* alpha-quartz SiO₂, complex of Ge replacing Si and Cu at an interstitial site, charge state 0, total spin 1/2, approximate point group C1: HSE (remark: this charge is never the stable one) total spin population on the Cu atoms 0.30 electrons, total spin population on the Ge atoms 0.26 electrons, total spin population on the O atoms 0.43 electrons, total spin population on the Si atoms 0.01 electrons
* Ir in Fm3̄m, (111) cleavage with Cr replacing Ir atoms at the fracture plane, 3.91 Cr atoms/nm² (1 per 4 primitive surface cells), charge-neutral supercell, cleaved between atomic layers 2.22 Å apart: r2SCAN+rVV10 on r2SCAN geometries (remark: not checked against measurements; r2SCAN probably overstates the clean faces' magnetism) change in rigid work of separation per Cr atom relative to the pure crystal 0.29 eV, ideal cleavage strength (rigid separation, estimated at the opening where the r2SCAN stress peaks) 44.9 GPa, relative change in peak traction compared with the pure crystal, estimated at the r2SCAN peak opening -0.4 %
* elementary step Al(CH₃CH(CH₂)CH₃)(ads) → Al(ads) + CH₃CH(CH₂)CH₃(ads) on the mixed Al/Ru-terminated RuAl(110) surface: rev-vdW-DF2 (remark: this method puts whole depositions too far uphill) reaction energy E_rxn, non-interacting separate adsorbates 0.07 eV
* SiCl on the Si-terminated (110) surface of Mo₃Si precovered with 14.8 F/nm², 1.35 nm² surface supercell: rev-vdW-DF2 (remark: the surface itself rearranges; the layer rearranges into a higher form than its reference, and a lower one may exist; the layer has a lower arrangement that the search missed; may include a further rebuilding of the surface) nearest surface Mo distance from adsorbate Si 2.43 Å, shortest Si_ads–Si_surf distance 2.59 Å, Si-Cl bond length of the adsorbed species 2.02 Å
* wurtzite GaN, complex of Si replacing Ga and a N interstitial, charge +1, spin 1/2, about Cs symmetry, nucleus: Ga with 4 N at 1.96 Å, 2.9 Å from the atom with the most spin: HSE (remark: the isotropic part lacks core polarization) smallest-magnitude principal value of the ⁶⁹Ga hyperfine tensor -9.27 MHz, intermediate-magnitude principal value of the ⁶⁹Ga hyperfine tensor -11.6 MHz, ⁶⁹Ga principal hyperfine coupling constant (largest in magnitude) -11.7 MHz
* 4H polytype SiC(112̄0), adsorbed Cl coverage 18.6 nm⁻² on the initially clean surface, surface unit cell of 1.07 nm²: r2SCAN+rVV10 (remark: a rebuilt layer, which a real surface needn't reach) initial-state mean Bader charge of the surface silicon atoms that go on to bond 1 added Cl 2.85 e, mean net atomic charge (Bader) after modification, surface Si with 1 added Cl neighbors 2.90 e, mean Si–C back-bond length before modification, for back bonds that stay intact, surface Si bonded to 1 of the added Cl 1.858 Å, ⟨d(Si–C)⟩ of the intact back bonds after modification for surface Si bonded to 1 of the added Cl atoms 1.858 Å
* monoclinic HfO₂, complex of Lu replacing Hf and Sn replacing Hf, q = -1: r²SCAN mean Bader charge per atom for 2 O atoms lying 3.1 Å from the defect center -1.33 e, Bader partial charge q on one hafnium atom lying 3.1 Å from the defect center 2.65 e, Bader partial charge q on one oxygen atom lying 3.2 Å from the defect center -1.35 e, Bader partial charge q on one oxygen atom lying 3.6 Å from the defect center -1.34 e, Bader partial charge q on one oxygen atom lying 3.9 Å from the defect center -1.37 e, Bader partial charge q on one oxygen atom lying 4.0 Å from the defect center -1.35 e
* otherwise clean InP(111)A-2×2, reaction H2(g) + CH3* → H* + CH4(g) (exchange with a surface group; the molecule's H atom bonds to the surface group's C atom, and the rest of the molecule stays on the surface) at a surface In atom, H adsorbed on a neighbouring P atom, 1.80 nm² slab cell: HSE06-D3(BJ)//r2SCAN+rVV10 (remark: not checked against measurements) adsorption energy before reaction (negative if bound) -0.09 eV, energy of the separated products relative to the separated reactants -0.44 eV, energy change from separated reactants to products still adsorbed on the surface -0.64 eV, desorption energy of the gas-phase product 0.20 eV
* fluorine atom occupying an interstitial hole at the (101̄2) twin grain boundary in WC-type TaN, 1 solute atom per 0.69 nm²: GGA-PBEsol (remark: not checked against measurements) Δ(2γ_int) per solute atom in the Rice-Wang model, solute in the as-cleaved position (negative = embrittling) -2.19 eV
* β-Ga₂O₃ in C2/m, C at an interstitial site, charge +1, spin 1/2, about C1 symmetry, nucleus: Ga with 3 O at 1.82 to 1.86 Å and 1 C at 1.89 Å, 1.89 Å from the atom with the most spin: r2SCAN on HSE06 geometries (remark: this charge is never the stable one) Voronoi atomic spin population ρ 0.015 electrons
* alpha-Al₂O₃ in R3̄c, complex of Ge replacing Al and Ge replacing Al, charge +1, spin 1/2, about C3 symmetry, nucleus: Al with 6 O at 1.83 to 2.01 Å, 3.7 Å from the atom with the most spin, mean of 3 alike: HSE (remark: this charge is never the stable one; the isotropic part lacks core polarization) principal ²⁷Al hyperfine coupling of smallest magnitude 4.82 MHz, intermediate-magnitude principal component of A(²⁷Al) 5.22 MHz, aluminum-27 A-tensor principal value with the largest magnitude 6.88 MHz
* Ti-doped Si₃Ge (P-4m2, 2.08% of Si sites substituted, 7.5×10²⁰ cm⁻³), ordered alloy, periodic array of neutral dopants, site beside 2 Si and 2 Ge, at the undoped r2SCAN lattice, no spin-orbit coupling: r²SCAN (remark: not checked against measurements) number of free carriers per dopant atom in the host bands 0.00
* oxidation of the Si–Ge bond in Si(OH)₃-GeH₃ (a cluster model of SiGe) by aqueous H₂O₂ in the presence of HCl, stepwise oxidation by 1 molar preassociated etchant with 3 added explicit waters: LC-ωPBE-D3(BJ)/SMD//B3LYP-D4 (remark: this method missed its lab check; ωB97M-V's barriers for Ge and SiGe are far above those from measured etch rates) Δ‡G at 25 °C (greatest increase from the reactants or any preceding local minimum) 112.2 kJ/mol, log10 of the Eyring rate constant per bond (s⁻¹) at 25 °C and 1 M preassociated etchant -6.9
* nitrogen atom adsorbed on the (110) surface of niobium, 1.6 N/nm², most stable site: rev-vdW-DF2 z(N) − z(top atoms of clean surface) 0.21 Å, distance from the nitrogen atom to its nearest niobium neighbor 2.01 Å, Bader charge on N -1.54 e
* interstitial hydrogen near the interfaces of Si₃N₄ with the two polar faces of GaN, 5.0 Å into amorphous Si₃N₄ from interface 1, Ga face (0001) of GaN against Si₃N₄, bonded to 1 N at charge +1 and to 1 Si at charge -1: HSE (remark: one site in one model; shallow levels aren't counted; its depth differs with its charge) lowest-energy charge state with the Fermi level at the GaN valence band edge 1 e, most stable defect charge when the Fermi energy is at the bottom of the GaN conduction band -1 e
* reaction Ni(iPr-dad)2* → Ni(CH3CH(CH3)NCHCHNC(CH3)CH3)(iPr-dad)* + H* on Al/Ni-terminated NiAl(110) precovered with 8.5 H per nm², 1.64 nm² cell, iPr-dad: 1,4-diisopropyl-1,4-diazabutadiene: rev-vdW-DF2 (remark: this method missed its lab check on clean surfaces' barriers) Ea from the adsorbed reactant 0.84 eV, transition-state energy relative to that on the clean surface, both referenced to the gas phase 0.38 eV
* Co in P6₃/mmc, step along the [12̄10] direction, of the type produced by an offcut toward (101̄0), on the (101̄1)-oriented surface, one-layer step derived from non-reconstructed vicinal (303̄2), 12.5 Å terraces capped by a narrowly spaced plane pair, energetically preferred edge termination at the PBEsol level, its lowest-coordination site being Co with 8 nearest neighbors: RPBE on rescaled PBEsol geometries (remark: the same calculation in r2SCAN+rVV10 missed its lab check; depends on the convention for the terraces' area, here their perpendicular projection) step energy per repeat unit along the edge 67 meV, E_step per unit length 26.6 meV/Å
* Al₀.₂₅Ga₀.₇₅N/GaN(0001) with the Al₀.₂₅Ga₀.₇₅N coherently strained to the substrate, Ga atom (bonded to 3 N at 1.97 to 2.08 Å and 1 Ga at 2.67 Å; 1.8 Å from the defect's centre; 3.5 Å into the GaN from the interface at the Ga face (0001) of GaN) at an N vacancy (charge -1; 4.2 Å into the GaN from the interface at the Ga face (0001) of GaN) in a stack: HSE (remark: one small model of the interface; the alloy is an ordered stand-in) q_IAO(Ga) in the ground state 0.54 e
* outward diffusion of O at the Al/Rh-terminated RhAl(110) surface, 1.3 O atoms/nm², from its most stable site up to 2.15 Å deep to that on the surface: rev-vdW-DF2 (remark: not checked against measurements) overall energy barrier without zero-point correction 0.06 eV, ZPE(TS) − ZPE(IS) -0.01 eV, pre-exponential factor at 300 °C 2.7e+12 s⁻¹
* CH₂_Te defect in free-standing single-layer 2H-MoTe₂: dielectric-dependent range-separated hybrid r2SCAN (remark: such values missed their lab check) acceptor level (0/-) above Ev 1.62 eV, acceptor level (0/-) below Ec 0.28 eV, (0/-1) transition level referenced to vacuum -3.78 eV
* the reaction Mo(CH2CHCH2)Cp(CO)2* → MoCp(CO)2* + CH2CHCH2* on Mo(110) precovered with 11.4 O per nm², 1.75 nm² cell: optB88-vdW//rev-vdW-DF2 (remark: the same calculation in rev-vdW-DF2 missed its lab check on clean surfaces' barriers; the layer has a lower arrangement that the search missed; the layer rearranges into a higher form than its reference, and a lower one may exist; the clean surface's value is doubtful) transition-state energy relative to that on the clean surface, both referenced to the gas phase 3.65 eV
* surface reaction WO₂Cl₂(ads) + Si(CH₃)₃(ads) → WO₂Cl(ads) + SiCl(CH₃)₃(ads) on W(110): r2SCAN+rVV10//rev-vdW-DF2 (remark: the same calculation in rev-vdW-DF2 missed its lab check; a pose with a barely broken bond is lower; an earlier saddle may be higher) activation energy relative to the separately adsorbed reactants 1.95 eV
* amorphous In-Ga mixed oxide with a molar In-to-Ga ratio of 1:5, O atom (bonded to 3 Ga; 3.05 Å from the defect) at an O vacancy holding one H (charge -1; as H on metal; the missing O was bonded to 3 Ga; nearest metals Ga at 1.8 Å, Ga at 1.8 Å, Ga at 2.0 Å, Ga at 3.3 Å and Ga at 3.6 Å): LAK on r2SCAN geometries (remark: such values missed their lab check; a learned potential made the glass; metals trap two of the electrons, and in HSE06 such forms are almost never as stable as charge +1) ¹⁷O quadrupole coupling C_Q (eQV_zz/h) 6.41 MHz
* P6_3mc ZnO with a substitutional Br_O concentration of 5.9×10²⁰ cm⁻³ (1.39% of O sites), periodically repeated neutral dopants, lattice constants fixed at the undoped r2SCAN values, no SOC: r²SCAN (remark: the same calculation in HSE06 missed its lab check) Fermi level relative to the valence band maximum 2.107 eV, absorption-edge blueshift 0.962 eV, optical m* for n-type carriers 0.395 mₑ, ħω_p 1.43 eV